First-principles data

HSE06@PBE run on 2H-ZnS, neutral V(S), under -1% of biaxial strain in the (0001) plane, 36-atom cell finished: theoretical largest energy gap near the Fermi level = 2.830 eV, theoretical energy separation between the highest filled and lowest empty states = 2.830 eV [observed: undoped ZnS (2H, P63mc): band gap 3.91 eV (2 K, gap at Gamma)]
rev-vdW-DF2 run on Ge5Si (R3), neutral Si(Ge) (site 5 of 6), 24-atom cell finished: theoretical energy separation between the highest filled and lowest empty states = 0.000 eV
DFT (r2SCAN) run on (110)-oriented L10 CuNi surface, 3.5 Å film finished: electron work function = 4.93 eV
DFT (LDA) run on VO2, (001) film, about 7 Å thick finished: theoretical bandgap energy = 0.00 eV